CuS5Sr2Zr in Cmc21 by r2SCAN → Bader partial charge averaged over Sr sites 1.54 e, Bader partial charge averaged over Cu sites 0.58 e, Bader partial charge averaged over Zr sites 2.20 e, Bader partial charge averaged over S sites -1.17 e
CaIn5Mn in P4/mmm by r2SCAN → net spin moment 0.50 μB per atom
Ir2Mg3RuSn3 in P-62m by r2SCAN → partial DOS of Ru 4d states at E_F per eV and Ru atom 0.70, partial DOS of Ir 5d states at E_F per eV and Ir atom 0.53, partial DOS of Sn 5s states at E_F per eV and Sn atom 0.069, partial DOS of Sn 5p states at E_F per eV and Sn atom 0.48
AgCuF4 in I4/mcm by r2SCAN+U → net spin moment 0.00 μB per atom
MnZn3Zr4 in P4/mmm by r2SCAN → unscreened Drude ħω_p 2.85 eV, minimum unscreened plasma energy over polarizations 1.74 eV, lowest-energy plasmon 15.37 eV, solar-weighted absorptance of an optically thick sample 45 %, VLT (10 nm film) 23 %, width of the hyperbolic frequency range 0.00 eV
SrCa4O5 in C2/m by r2SCAN → calculated E_g 4.08 eV
AgCl8Na2Os in P2/m by HSE06 → calculated minimum direct band gap 0.43 eV
Ge2S5Sr in Fd-3m by r2SCAN+rVV10 → elastic shear modulus 19.7 GPa, modulus of elasticity in tension 50.4 GPa, Poisson's ratio 0.28, crystal density 3.31 g cm⁻³, bulk modulus −V(∂P/∂V) 37.6 GPa, universal anisotropic index 0.03